According to LDA, Cd2MgS3 [P3m1, trigonal] has a mean electron mass of 0.15 m_e.
At the r2SCAN level, WMoSc2Mg2O8 [C2/m, monoclinic] (remark: not the ground state; doubtful) shows a mean electron mass of 0.38 m_e.
At the PBEsol level, Na2CsSbSe2S2 [Fmm2, orthorhombic] shows a mean electron mass of 0.84 m_e.
At the LDA level, K2RbF3 [Immm, orthorhombic] shows a mean electron mass of 0.52 m_e.
At the r2SCAN+D3(BJ)+SOC level, Hg2Zn4S5Se [R3m] shows a mean electron mass of 0.13 m_e.
At the r2SCAN+D3(BJ)-ATM level, TaCsOCl4 [C2, monoclinic] shows a mean electron mass of 1.86 m_e.
At the BLYP level, sodium orthotantalate [C2/m, monoclinic] (remark: doubtful) shows a mean electron mass of 1.07 m_e.
According to optB88-vdW, Zn2TiGeO6 [R3] has a mean electron mass of 1.33 m_e.
According to rVV10, Mo2O2BrCl7 [P1, triclinic] has a mean electron mass of 1.70 m_e.
According to PBEsol, HfAl2MgN4 [P2/m, monoclinic] has a mean electron mass of 0.33 m_e.
At the PBEsol level, Hf2N2Se [P63/mmc] shows a mean electron mass of 0.42 m_e.
According to HSE06, Mg2CdSeTe2 [C222, orthorhombic] has a mean electron mass of 0.14 m_e.
According to mBJ, Co3K2CsSe6 [C2/m, monoclinic] (remark: doubtful) has a mean electron mass of 0.58 m_e.
At the r2SCAN+rVV10 level, Sc4Sr3O9 [R-3, rhombohedral] shows a mean electron mass of 0.79 m_e.
According to TASK, Al2GaScN4 [P3m1, trigonal] has a mean electron mass of 0.89 m_e.
At the HSE06 level, Sr2Si2As3P [C2, monoclinic] (remark: doubtful) shows a mean electron mass of 0.38 m_e.
At the HSE06 level, PbSn2ZnS4 [Cm] shows a mean electron mass of 0.39 m_e.
At the AK13 level, CdCuCsTe2 [Cmme, orthorhombic] (remark: doubtful) shows a mean electron mass of 0.66 m_e.
According to r2SCAN, HgMg3O4 [P3m1, trigonal] has a mean electron mass of 0.32 m_e.
According to r2SCAN+SOC, TiBaN2 [I-42d, tetragonal] has a mean electron mass of 1.55 m_e.
According to HISS, SnCd2SiAs4 [I-4, tetragonal] has a mean electron mass of 0.07 m_e.
At the BLYP level, ScInN2 [C2/m] shows a mean electron mass of 0.45 m_e.
According to rMGGAC, MgCaPH [P4/nmm, tetragonal] (remark: doubtful) has a mean electron mass of 0.40 m_e.
At the r2SCAN+D3(BJ)-ATM level, Na2La2SeS3 [Cm] (remark: doubtful) shows a mean electron mass of 0.66 m_e.